First-principles data

| compound | symmetry | system | theory | remark | result |
|---|---|---|---|---|---|
| a-InGaZnO (In:Ga:Zn = 1:3:2) | - | O atom (bonded to 2 Ga and 1 Zn; 3.35 Å from the defect) at an O vacancy holding two H (charge +2; as one H on metal and a hydroxyl; the missing O was bonded to 1 Ga and 3 Zn; nearest metals Ga at 1.7 Å, Zn at 2.1 Å, Zn at 2.2 Å, Zn at 2.7 Å and Ga at 3.0 Å) | DFT-r2SCAN | such values missed their lab check; a learned potential made the glass; includes a lasting rearrangement of the glass | ¹⁷O quadrupole coupling C_Q (eQV_zz/h) 5.32 MHz; EFG asymmetry parameter η 0.42 |
| gaseous SnOCl2⁺ | - | doublet, cation of: dichlorooxotin | ωB97X-D3(BJ) | - | d(Sn–O) 1.931 Å; centre-to-ligand Sn–Cl distance 2.211 Å; angle Cl-Sn-Cl 125 degrees; angle Cl-Sn-O 118 degrees |
| amorphous Ga-Zn mixed oxide with a molar Ga-to-Zn ratio of 5:1 | - | metal atom (of those within 4 Å) whose 1s level changes most at interstitial H (charge +1) | LAK ΔSCF on r²SCAN geometries | not checked against measurements; a learned potential made the glass; without the cell's charged background, about 0.2 eV higher per unit of positive charge; some sites include a lasting rearrangement of the glass | Ga 2p XPS binding-energy shift from the element's average in the defect-free film (mean over 4 Ga-occupied sites) 0.20 eV; lower end of the range of Ga 2p binding-energy shifts ΔE<sub>b</sub> at 4 Ga sites (zero at the Ga mean of the film without defects) -0.09 eV; XPS binding-energy shift of Ga 2p from the gallium average in the defect-free film (highest value among 4 sites where the probed atom is Ga) 0.52 eV; Zn 2p XPS binding-energy shift from the element's average in the defect-free film (mean over 4 Zn-occupied sites) 0.22 eV; lower end of the range of Zn 2p binding-energy shifts ΔE<sub>b</sub> at 4 Zn sites (zero at the Zn mean of the film without defects) -0.57 eV; XPS binding-energy shift of Zn 2p from the zinc average in the defect-free film (highest value among 4 sites where the probed atom is Zn) 0.99 eV |
| β-Si3N4(0001) with 6.0 NH2 and 6.0 NH per nm² | - | etch step (*N)2GeF2 + H2O(g) → (*N)GeF2(OH) + *NH (H2O breaking the Ge-N back bond; once the site has reacted with 1 HF; Ge in place of the reacting Si atom; the site also has a dative bond to *NH2), 1.50 nm² cell | RPBE//r²SCAN+rVV10 | r2SCAN+rVV10 missed its lab check on barriers; a higher saddle may lie on the way | intrinsic activation barrier (referenced to the adsorbed reactants) 1.62 eV; energy of the transition state with respect to the infinitely separated reactants 1.37 eV; reverse activation energy 1.15 eV |
| wurtzite AlN co-doped with In (16.7% of cation sites) and Y (16.7% of cation sites) | - | stress-free, one quasi-random Al32In8Y8N48 cell | r²SCAN+rVV10 | - | (Z*<sub>11</sub> + Z*<sub>22</sub>)/2 of N, mean, with axis 3 along c -2.71 e; mean c-axis Born effective charge of N -2.85 e |
| VSi2 | P6222 | (10-13) surface, outer planes as cut: V2/Si/Si2/V at depths of 0.0/0.3/0.6/0.9 Å | optB88-vdW//rev-vdW-DF2 | not checked against measurements | E<sub>surf</sub> (at mid-range chemical potentials) 2.66 J m⁻² |
| Ni3Si | Pm-3m | B trapped at a vacancy of Ni, B next to 8 Ni and 4 Si | PBEsol on rescaled r²SCAN geometries | not checked against measurements | ZPE-uncorrected E<sub>bind</sub>(B_i–vacancy) with attraction taken as positive 1.54 eV; trapping energy of interstitial boron at the vacancy (positive if trapping is favourable, including r2SCAN zero-point energy) 1.64 eV |
| GaP(001)-(2×2), H-covered | - | reaction Mg(C5H5)2(g) + H* → MgC5H5* + C5H6(g) (exchange with a surface group; the molecule's C atom bonds to the surface group's H atom, and the rest of the molecule stays on the surface) at a surface P atom, one H on each dimer, 1.18 nm² cell | RPBE//r²SCAN+rVV10 | not checked against measurements | reactant adsorption energy (negative if bound) 0.75 eV; overall reaction energy, from separated reactants to separated products 0.30 eV; energy of the adsorbed products relative to the separated reactants, before desorption 0.71 eV; desorption energy of the gaseous product -0.40 eV |
| orthorhombic MoN | No. 62 | point defect Si<sub>Mo</sub>, rich limits set by the pure elements or spontaneous vacancies, ignoring other compounds | PBEsol on r²SCAN geometries | not checked against measurements; the perfect host can distort, which makes this less sure; may not be converged with the cell's size | defect formation energy of dissolved Si, Mo-rich chemical potentials, bulk Si reference 1.59 eV; defect formation energy of dissolved Si, N-rich chemical potentials, bulk Si reference 0.52 eV |
| AlH(CH<sub>3</sub>)<sub>2</sub> on Al-terminated RuAl(100) | - | - | RPBE//rev-vdW-DF2 | the same calculation in rev-vdW-DF2 missed its lab check | E<sub>ads</sub> (negative if bound) -1.28 eV; formation energy referenced to solid Al and gas-phase CH<sub>4</sub> and H<sub>2</sub> 0.54 eV |
| amorphous SiO2 with 4.1 OH per nm² | - | reaction [C2F3O2]* + Ru(tmm)(CO)3 → [C2F3O2]Ru(tmm)(CO)2* + CO (Ru(tmm)(CO)3 = tricarbonyl(trimethylenemethane)ruthenium) at a full inhibitor layer of CF3COOH (bound by CF3COOH + OH* → C2O2F3* + H2O; 3.4 per nm²), 1.45 nm² cell, gas at 10 Pa | transition-state theory on optB88-vdW//r²SCAN+rVV10 | not checked against measurements; an unconfirmed saddle; one patch of a glass that a learned potential made; the slab has a lower form; with estimated vibrations | E<sub>a</sub>(from adsorbed state, 250 °C) in the Arrhenius rate law 1.77 eV; common logarithm of the forward reaction rate coefficient (per second, from the adsorbed state) at 250 °C -5.1; log10 of the backward rate constant (s⁻¹) at 250 °C 7.4; log10 of the reaction probability at 250 °C -16.3 |
| a-InGaZnO (In:Ga:Zn = 3:1:1) | - | Ga atom (with a share of the trapped electrons; neighbours O at 1.86, 1.88 and 1.95 Å; nearest metal Zn at 2.34 Å; 2.62 Å from the defect) at interstitial H (charge -1; as a hydroxyl; nearest metals Zn at 2.3 Å, Zn at 2.4 Å, Ga at 2.5 Å, Ga at 2.6 Å and In at 2.6 Å) | LAK ΔSCF on r²SCAN geometries | not checked against measurements; a learned potential made the glass; it may ionize in a larger cell; metals trap two of the electrons, and in HSE06 such forms are almost never as stable as charge +1; without the cell's charged background, about 0.2 eV higher per unit of positive charge | Ga 2p BE shift vs. mean Ga BE of the defect-free film -0.73 eV |
| interstitial H in amorphous InGaZnO4 of low density (5.53 g/cm³) | - | charge +1, as a hydroxyl whose O is bonded to Zn at 1.97 Å, Ga at 2.21 Å, In at 2.25 Å, with the next O 2.69 Å from H | DFT-r2SCAN | a learned potential made the glass; this method's wavenumbers just missed their lab check | harmonic ν(O-H) 3716 cm-1; r(O–H) 0.968 Å; Bader net charge on hydrogen 0.58 e |
| atomic Cl adsorbed on bare Ta(110) | - | coverage 0.81 per nm² | vdW-DF2 | - | length of the shortest adsorbate-to-surface Cl-Ta bond 2.65 Å |
| gas-phase reaction SiMe3(SH) → SiMe3 + SH | - | - | ωB97M(2)//PBE0-D3(BJ) | not checked against measurements | BDE_298 399.4 kJ/mol |
| gas-phase reaction Al(C2H5)2(MeCp) → AlH(C2H5)(MeCp) + C2H4 | - | - | ωB97M-V//PBE0-D3(BJ) | this method missed its lab check | enthalpy change for the reaction at 298 K 113.8 kJ/mol |
| substrate-free HfO<sub>2</sub> film 7 cation layers thick, cut parallel to the (001) plane of the monoclinic P21/c crystal | - | bare | r²SCAN+rVV10 | not checked against measurements | bond length averaged over cation layer 1 as counted from each of the two surfaces 2.055 Å; bond length averaged over cation layer 2 as counted from each of the two surfaces 2.115 Å; bond length averaged over cation layer 3 as counted from each of the two surfaces 2.122 Å; bond length averaged over cation layer 4 as counted from each of the two surfaces 2.123 Å |
| cubic CdTe | No. 216 | In_Cd at the (111) intrinsic stacking fault, charge +1 | PBEsol on r²SCAN geometries | not checked against measurements | dopant segregation energy at the site closest to the fault plane, taken from the side of the polar fault with the lower dopant energy, negative values meaning segregation is favored 0.005 eV; minimum segregation energy over sites near the planar fault, for the side of the polar fault on which the defect has the lower energy, negative if bound to the fault 0.002 eV |
| hexagonal Pd<sub>2</sub>Si | No. 189 | N<sub>i</sub> diffusion | r²SCAN+rVV10 on rescaled r²SCAN geometries | not checked against measurements | diffusion barrier along [001] without ZPE correction 1.13 eV; diffusion barrier along [001] with r2SCAN zero-point correction 1.15 eV |
| gas-phase reaction Zn(OtBu)2 → Zn(OtBu) + OtBu | - | - | a collision-limit estimate on CCSD(T)//PBE0-D3(BJ) | not checked against measurements | log10(k∞,max/s⁻¹) at 200 °C -22.4; log10(k∞,max/s⁻¹) at 300 °C -15.0; log10(k∞,max/s⁻¹) at 400 °C -9.8 |
| gaseous SeO | - | name: selenium monoxide | ωB97M-V//ωB97X-D3(BJ) | - | contribution of selenium 4p atomic orbitals to the molecular orbital that loses an electron on vertical ionization 66 %; contribution of oxygen 2p atomic orbitals to the molecular orbital that loses an electron on vertical ionization 32 %; rms radius of the orbital vacated by ionization without geometry relaxation 1.4 Å |
| gaseous As(vinyl)3 | - | name: trivinylarsine | binary-encounter-Bethe (BEB) theory on Hartree-Fock orbitals with an ωB97M-V threshold | not checked against measurements | Maxwell-averaged electron ionisation rate coefficient ⟨σv⟩ at T<sub>e</sub> = 2 eV 7.2e-16 m³/s; Maxwell-averaged electron ionisation rate coefficient ⟨σv⟩ at T<sub>e</sub> = 3 eV 5e-15 m³/s; Maxwell-averaged electron ionisation rate coefficient ⟨σv⟩ at T<sub>e</sub> = 5 eV 2.9e-14 m³/s; Maxwell-averaged electron ionisation rate coefficient ⟨σv⟩ at T<sub>e</sub> = 10 eV 1.4e-13 m³/s |
| the gas-phase dissociative ionization e⁻ + TaMeCl3 → TaCl3⁺ + CH3 + 2 e⁻ | - | - | CCSD(T)//ωB97X-D3(BJ) | not checked against measurements | minimum energy thermochemically required for the reaction at 0 K 10.35 eV |
| gas-phase reaction BiHMe2 → BiMe2 + H | - | - | a collision-limit estimate on CCSD(T)//PBE0-D3(BJ) | not checked against measurements | log10(k∞,max/s⁻¹) at 200 °C -11.0; log10(k∞,max/s⁻¹) at 300 °C -6.3; log10(k∞,max/s⁻¹) at 400 °C -2.9 |